First-principles data

M-type LuTaO$_4$ | SevenNet-0 (machine-learned potential) | energy relative to the Pc structure -16.56 meV/atom
tetragonal HfZrO$_4$ (space group I4$_1$/a, tetragonal) | PW91 (remark: doubtful: it includes the strain energy of another functional's geometry) | energy relative to the Pc structure 21.47 meV/atom